According to r²SCAN, Ti2Ge5C7 (R3m, #160) (biaxially strained by -2.4% in the (0001) plane) (remark: without LO-TO splitting) has a highest zone-center phonon frequency of 797 cm⁻¹. At the GGA-PBEsol level, AlGaP2O8 (Cm, #8) (lattice fixed to that of AlGaV2O8) shows a lowest optical phonon at the zone centre (negative if imaginary) of -399.2 cm⁻¹, a mean electronic relative permittivity of 3.909 and a long-wavelength refractive index (mean over directions) of 1.977. According to HSE, AuBr3 (R-3m, #166) has a lowest optical phonon at the zone centre (negative if imaginary) of -65.56 cm⁻¹. According to r²SCAN, CdHgZn2Se4 (I-4, #82) has a theoretical smallest direct gap of 0.870 eV. At the r²SCAN level, NaH3N3C3O3Cl (R3m, #160) (ε_biax = -2.25% in the (0001) plane, all other strains zero) (remark: without LO-TO splitting) shows a highest zone-center phonon frequency of 3278 cm⁻¹. According to HSE, MgBeZn2Te4 (R3m) (-1.6% biaxial strain in the (10-10) plane) has a lattice constant c of 41.94 Å, a density of 5.021 g/cm³, a mean distance to the nearest neighbour of 2.573 Å, a shortest distance from Te to its first shell of neighbours of 2.410 Å, a longest distance from Te to its first shell of neighbours of 2.770 Å and a strain normal to the (10-10) plane of 1.274 %. According to HSE, GdCo2Ge2 (I4/mmm, #139) (remark: not the ground state; doubtful: the cell isn't fully relaxed) has a theoretical band gap of 0.00 eV. At the HSE level, Zr2VC3 (P-3m1) shows a bulk modulus of 264 GPa. According to HSE, MnSnF6 (Fm-3m, #225) (remark: not the ground state) has a largest spin moment on one atom of 4.480 μB. According to LDA, K2RbBiF6 (R3, #146) has a theoretical smallest direct gap of 4.828 eV. At the SevenNet-l3i5 (machine-learned potential) level, SrCu (R-3m, #166) (uniaxially strained by -2% along [0001]) shows a volume of 31.0 Å³ per atom. At the GGA-PBEsol level, Cd2Mg5Se7 (R3m, #160) shows a theoretical band gap of 1.53 eV. At the LDA+U level, PtNi3O6 (R3, #146) (biaxially strained by +3% in the (0001) plane) shows a largest spin moment on one atom of 1.642 μB. According to MS2, Ca2Ag3Sn (R-3m, #166) has a density of states within about 0.2 eV of the Fermi level of 0.468 states/eV per atom. At the r²SCAN level, Cs2BaZn2Se4 (C2/m, #12) shows a lattice constant a of 17.07 Å, a lattice constant b of 4.355 Å, a lattice constant c of 8.744 Å, a density of 4.685 g/cm³, a mean distance to the nearest neighbour of 2.786 Å and a β of the conventional cell of 112.1 °. According to GGA-PBEsol, Th2NAsO (P3m1, #156) (biaxially strained by +1% in the (0001) plane) (remark: doubtful) has a static dielectric constant of 26.3.